r2SCAN meta-GGA predicts that NiAu6Zn2 (C2/m) has a density of electronic states at εF of 0.30 per eV per atom. r2SCAN meta-GGA gives Sr3Pd2Cu2Ge4 (Immm) an electron occupation of the 4d subshell per palladium atom of 9.3, a centre of gravity of the occupied Pd 4d states with respect to the Fermi energy of -3.52 eV, an electron occupation of the 3d subshell per copper atom of 9.8, a centre of gravity of the occupied Cu 3d states with respect to the Fermi energy of -3.15 eV, an electron occupation of the 4s subshell per germanium atom of 1.6 and a centre of gravity of the occupied Ge 4s states with respect to the Fermi energy of -8.65 eV.